Cl_Si at the CoSi2(111) (Si-terminated)/TaN(0001) (WC-type, N-terminated) coincidence interface (substituting for Si 2.3 Å from the interface plane, one solute atom per 0.86 nm², matched at 7:12 surface cells, rotated by 10.9°, TaN strained by -2.2% and -2.2%) was studied in r2SCAN (remark: not checked against measurements; an idealized interface, with no sites tried inside the TaN; a lower structure may exist; the clean interface may be only metastable), where its segregation energy from a substitutional site in bulk CoSi2 (negative if bound) equals -0.49 eV.